First-principles data

Compound  Space group  System  Method  Remark  Result
a-In–Ga–Zn–O with cation ratio In:Ga:Zn = 4:2:3  -  O atom (bonded to 1 Ga and 2 Zn; 3.97 Å from the defect) at an O vacancy holding two H (charge +2; as one H on metal and a hydroxyl; the missing O was bonded to 3 In and 1 Zn; nearest metals In at 2.0 Å, Zn at 2.1 Å, In at 2.3 Å, In at 2.7 Å and Ga at 3.1 Å)  r²SCAN  not checked against measurements; a learned potential made the glass; without the cell's charged background, about 0.2 eV higher per unit of positive charge; with the core hole its sign may differ  ΔEB(O 1s, initial state) with respect to the pristine-film O average 0.45 eV; initial-state ΔBE(O 1s) vs. the same atom without the defect 0.57 eV
amorphous Si3N4 with 4.3 NH2 and 4.3 NH per nm²  -  reaction Mo(CO)6 → Mo(CO)5* + CO at a full inhibitor layer of CF3COOH (bound by CF3COOH + NH2* → C2O2F3* + NH3; 3.4 per nm²), 1.16 nm² cell  optB88-vdW//r2SCAN+rVV10  not checked against measurements; its edge-sharing tetrahedra may be unusually reactive; one patch of a glass that a learned potential made; the slab has a lower form  energy change of reaction from isolated reactants to adsorbed products 0.84 eV; E(separated products) − E(separated reactants) 1.01 eV
bare Cu(111) versus hydroxylated monoclinic ZrO2(-111), with 4.5 bridging OH per nm²  -  initial uptake of HfCl4 after the inhibitor ethanol (100 Pa; a layer with a one-molecule gap in each cell wherever it stays), precursor at 10 Pa  transition-state theory on rev-vdW-DF2//r2SCAN+rVV10 (no better than guessing on published processes)  this method missed its lab check on sticking probabilities; first steps on ideal surfaces, not a film's selectivity; the limits are for a further step that takes 1 s or no time; this approach missed its lab check on selectivity; uptake on ZrO2 may be too high  log10 uptake-rate ratio, Cu(111) over ZrO₂, at 150 °C (lower bound) -8.8; log10 uptake-rate ratio, Cu(111) over ZrO₂, at 250 °C (lower bound) -10.2; log10 uptake-rate ratio, Cu(111) over ZrO₂, at 350 °C (lower bound) -11.1; upper bound on log10 of the uptake-rate ratio, Cu(111) to ZrO₂, at 150 °C 0.0; upper bound on log10 of the uptake-rate ratio, Cu(111) to ZrO₂, at 250 °C 0.0; upper bound on log10 of the uptake-rate ratio, Cu(111) to ZrO₂, at 350 °C -0.1
GaPt₃  No. 127  r2SCAN lattice parameters and atomic positions  HSE06  -  G/A (ballistic) across (001) 0.387 ×10¹⁵ S/m²; G/A (ballistic) across (100) 0.526 ×10¹⁵ S/m²; G/A (ballistic) across (110) 0.530 ×10¹⁵ S/m²; G/A (ballistic) across (101) 0.509 ×10¹⁵ S/m²; G/A (ballistic) across (111) 0.514 ×10¹⁵ S/m²
gas-phase DEA reaction ZrOF + e⁻ → ZrO⁻ + F  -  -  CCSD(T)//ωB97X-D3(BJ)  not checked against measurements  thermochemical onset at 0 K 5.06 eV
SiCH3 adsorbed on Si-terminated tetragonal WSi2(112)  -  -  optB88-vdW//rev-vdW-DF2  the same calculation in rev-vdW-DF2 missed its lab check  formation energy referenced to gas-phase CH₄, SiH₄ and H₂ -0.09 eV
amorphous SiO2 with 4.1 OH per nm²  -  C atom (in C4H12NSi; bonded to 3 H and C; one of 2 alike) of the adsorbed product of the step O-H* + SiH2(NEt2)2 → O-SiH2(NEt2)* + HNEt2, coverage 0.69 per nm²  PBEsol ΔSCF on r2SCAN+rVV10 geometries  its lab check passed, but had no case like this; one small patch, and a learned potential made the glass; the surface is metastable, as it has a lower form; the product may have lower forms  C 1s core ionization energy (relative to the vacuum level of the surface with no adsorbate, calibrated using one experimental peak) 290.13 eV
silicon at the Σ3 (110) twist boundary in body-centered cubic molybdenum  -  lowest-energy site, one solute atom per 0.84 nm²  r²SCAN  -  minimum Si-Mo distance from the solute 2.66 Å; QTAIM charge of the Si solute -0.57 e; Voronoi volume VV of solute Si 15.5 Å3
c-In₂O₃  -  In monovacancy next to Ti incorporated on the In sublattice, ground-state structure at each charge state q  r²SCAN  not checked against measurements  ΔV_rel (q = -2, EF = EV) -2.3 Å3; relaxation volume for q = -2, EF at the CBM -13.1 Å3; biaxial strain coefficient of the defect formation energy ((001) plane, tensile positive), lowest value over all orientations, charge state -2, Fermi energy at the valence-band edge -26 meV/%; (dE_f/dε_∥)_max over orientations, (001) biaxial strain, tension positive, q = -2, EF = E_VBM 60 meV/%; lowest slope of formation energy vs. tensile strain among defect orientations, uniaxial stress along [110], charge -2, Fermi level at the valence band maximum -24 meV/%; formation energy change per unit tensile strain under [110] uniaxial stress, highest value over orientations, q = -2, EF at the valence band maximum 44 meV/%
(110)-twinned MnP-type NiSi with Si replaced by Ti at the twin boundary  -  areal solute density 1.47 atoms/nm²  PBEsol + Landauer transport  the same calculation in r2SCAN missed its lab check on pure metals' clean boundaries; may not be converged  solute contribution to the specific grain boundary resistance 0.27 fΩ m²; specific resistance 1.42 fΩ m²; mean probability of electron backscattering at the interface 46.7 %; G/A (Landauer) 0.3286 ×10¹⁵ S/m²
the gas-phase dissociative electron attachment e⁻ + Hf(tBu)Cl3 → HfCl3⁻ + tBu  -  -  r2SCAN-D4//ωB97X-D3(BJ)  not checked against measurements  thermochemical onset at 0 K 1.63 eV
isolated Sb adatom on free-standing single-layer antimonene (β phase)  -  -  dielectric-dependent range-separated hybrid r2SCAN  -  stable charge state at midgap Fermi level 0.00 e; highest accessible stable charge state q 1 e; lowest thermodynamically stable charge state -1 e
bulk AgCl crystal  Fm-3m  etch reaction AgCl(s) + CF3COOH(g) → Ag(CF3COO)(g) + HCl(g)  HSE06-D3(BJ)//r2SCAN+rVV10  only r2SCAN+rVV10 has a lab check's verdict  overall reaction energy per atom removed 2.95 eV
wurtzite GaN  No. 186  N monovacancy, q = +3  r²SCAN  such values missed their lab check, which had only other elements  initial-state Ga 2p core-level binding-energy shift relative to the perfect crystal, averaged over 2 atoms 2.3 Å from the defect center 2.08 eV; Ga 2p binding energy shift from the defect-free crystal in the initial-state approximation, for one atom 2.4 Å from the defect centre (lower value of 2 site types at this distance) 1.96 eV; initial-state Ga 2p core-level binding energy shift relative to the pristine crystal for an atom 2.4 Å from the defect center (higher value of 2 inequivalent site types at that distance) 2.08 eV
combined attack of HF(aq) and H₃O⁺(aq) that cleaves the Si–N bond in silicon nitride modeled as the cluster Si(NH₂)₂(OH)-NHSiH₃  -  3 extra explicit H2O, [preassociated etchant] = 1 M, associative mechanism  DLPNO-CCSD(T)/CBS//B3LYP-D4 plus ωB97M-V/SMD solvation  this method missed its lab check; probably overstates the barrier, as another protonated group would leave first; ωB97M-V's Si-N barriers are far below those from measured etch rates  Gibbs free energy barrier at 25 °C (largest rise from the reactants or any preceding minimum) 42.6 kJ/mol; log10(k_Eyring/s⁻¹) per bond at 25 °C with 1 mol/L pre-associated etchant 5.3
gas-phase ion-pair formation e⁻ + AuCl(PMe3) → AuCl⁻ + PMe3⁺ + e⁻  -  -  PBE0-D3(BJ)//ωB97X-D3(BJ)  not checked against measurements  thermochemical onset at 0 K 8.64 eV
Pca2_1 ZrO₂:La with 6.25% La on the cation sublattice and 1.56% compensating plus 1.56% uncompensated V_O on the O sublattice  -  0 GPa, Zr₃₀La₂O₆₂ quasirandom supercell, single configuration  r2SCAN+rVV10  -  mean qB(La) 2.05 e; mean qB(Zr) 2.65 e; mean qB(O) -1.35 e
Rh₂Si  No. 62  (111) surface plane, outer planes as cut: Rh/Si/Si/Rh at depths of 0.0/0.6/0.8/0.9 Å, axes: 5.5 × 3.9 × 7.4 Å  r2SCAN+rVV10//rev-vdW-DF2  not checked against measurements  work function 4.53 eV
InGaZnO₄ in the amorphous state  -  In atom (bonded to 6 O; 3.62 Å from the defect) at an O vacancy (charge +2; the missing O was bonded to 2 Ga and 1 Zn; nearest metals Ga at 2.3 Å, Zn at 2.4 Å, Ga at 2.4 Å, Ga at 3.1 Å and In at 3.5 Å)  r²SCAN  such values missed their lab check, which had only other elements; a learned potential made the glass  ¹¹⁵In nuclear quadrupole coupling constant (C_Q) 182 MHz; quadrupole asymmetry parameter η 0.69
perovskite-structured KNbO₃  -  film orientation (001), biaxial strain +2%, space group Amm2 (No. 38), pseudocubic frame with a ≤ b  PBEsol  the same calculation in PBEsol on the r2SCAN+rVV10 structure missed its lab check  optical relative permittivity parallel to a 4.98; relative permittivity at optical frequencies for E ∥ b 4.98; cc component of the high-frequency dielectric tensor ε∞ 5.74
indium gallium oxide (amorphous, 1 In per 2 Ga)  -  O atom (neighbours Ga at 1.84 Å (which has 4 O), Ga at 1.86 Å (5 O), In at 2.40 Å (6 O); 2.36 Å from the defect) at interstitial H (charge -1; as H on metal; nearest metals Ga at 1.5 Å, Ga at 2.2 Å, Ga at 2.8 Å, Ga at 3.1 Å and Ga at 3.7 Å)  r²SCAN  such values missed their lab check; a learned potential made the glass; usually not the lowest form at this charge; includes a lasting rearrangement of the glass  ¹⁷O quadrupole coupling C_Q (eQV_zz/h) -5.82 MHz; quadrupole asymmetry parameter η 0.40
a-In–Ga–Zn–O with cation ratio In:Ga:Zn = 2:2:1  -  O atom (neighbours Ga at 1.80 Å (which has 4 O), Zn at 1.96 Å (4 O), In at 2.16 Å (6 O); H at 2.27 Å; 2.28 Å from the defect) at interstitial H (charge -1; as H on metal; nearest metals In at 1.8 Å, In at 2.0 Å, Ga at 2.8 Å, In at 3.1 Å and Zn at 3.2 Å)  r²SCAN  not checked against measurements; a learned potential made the glass; usually not the lowest form at this charge; without the cell's charged background, about 0.2 eV higher per unit of positive charge; with the core hole its sign may differ  ΔEB(O 1s, initial state) with respect to the pristine-film O average -0.30 eV; initial-state ΔBE(O 1s) vs. the same atom without the defect -0.54 eV
the reaction CH3CH2CH2C* → CH3CH2CHC* + H* on Al/Rh-terminated RhAl(110)  -  -  rev-vdW-DF2  -  dTS(C-H), breaking bond 1.64 Å; magnitude of the TS imaginary frequency with the slab atoms held fixed 689 cm-1; net adsorbate charge at the transition state from Bader analysis -0.87 e; zero-point energy correction to the forward activation energy -0.13 eV
gas-phase dissociation HfCl2(OEt) → HfCl(OEt) + Cl  -  -  ωB97M-V//ωB97X-D3(BJ)  not checked against measurements; the spin-orbit correction may lower a closed shell slightly too much  bond cleavage energy at 0 K 5.03 eV